Y2BiO2 (I4/mmm), (001) surface / r²SCAN+rVV10 / workfunction: 5.39 eV